orthorhombic Co2 F8 Li1 Ni1 (Cmmm, no. 65) | hybrid DFT (HSE06) | theoretical band gap 0.44 eV